Calculated properties

Compound & System & Functional & Remark & Result \\
\hline
F* on Al-terminated RuAl(100) & least strongly bound atom of the F adlayer (9.8 nm⁻², 7 per cell), lowest-energy site, other adatoms remaining on the surface & rev-vdW-DF2 & - & F vib. freq. (fixed host, min. of 3 modes) 137 cm-1; F vib. freq. (fixed host, 2nd highest of 3 modes) 208 cm-1; frequency ν of the stiffest of the three localized F modes with the host held fixed 400 cm-1 \\
In on P's site near the interface of Al2O3 on In-terminated InP(001) & 7.8 Å into the InP from interface 2, the lower cation-terminated (001) face of InP against Al2O3, at a site bonded to 4 In & hybrid DFT (HSE06) & one site in one model; one charge is only metastable; this method missed its lab check & (-1/-2) charge transition level above the VBM of InP 1.36 eV; CTL (-1/-2) depth below the InP CBM -0.04 eV; (-1/-2) charge transition level above the a-Al$_2$O$_3$ VBM 2.60 eV; conduction band minimum of amorphous Al$_2$O$_3$ minus the (-1/-2) charge transition level 2.83 eV \\
H/Si(001)-(2×1), H-covered everywhere but the reaction site & reaction SiF4(g) → SiF3* + F* (dissociative adsorption) at neighbouring atoms of two dimers in one row (bare Si and bare Si), surface cell area 2.36 nm² & transition-state theory on ωB97M-V//r²SCAN+rVV10 & r2SCAN+rVV10 missed its lab check on barriers & log10 of the rate in s⁻¹ per unoccupied site for gas-phase reactant at 1 Torr crossing the barrier at 400 °C 2.2; log10 of the rate in s⁻¹ per unoccupied site for gas-phase reactant at 1 Torr crossing the barrier at 600 °C 2.3; log10 of the rate in s⁻¹ per unoccupied site for gas-phase reactant at 1 Torr crossing the barrier at 800 °C 2.4; log10 of the rate in s⁻¹ per unoccupied site for gas-phase reactant at 1 Torr crossing the barrier at 1000 °C 2.5; common logarithm of the rate constant in s⁻¹ for the adsorbed reactant to cross the barrier at 400 °C 10.4; common logarithm of the rate constant in s⁻¹ for the adsorbed reactant to cross the barrier at 600 °C 10.7 \\
monoclinic Ga$_2$O$_3$ & substitutional Se on the O site, 3-coordinate O site, mean O–Ga bond length 1.91 Å, spin-only moments 1 μB (charge +1) and 0 μB (charge 0) & DFT (r2SCAN) & one charge is never the lowest (negative U); such energies were too low in their lab check & vertical emission energy for recombination of a conduction band electron with the defect in charge state +1 1.39 eV \\